crystal; space group; functional; bulk resistivity times mean free path along the axis where the product is largest [×10⁻¹⁶ Ω m²]
Ba2Pd4AgIn3; P-4m2; r²SCAN; 28.3
EuCu2Si2; I4/mmm; r²SCAN; 16.7
Y2Pd5Zn5; Pmmm; r²SCAN; 16.7
CuAgGa4; P4/mmm; r²SCAN; 14.4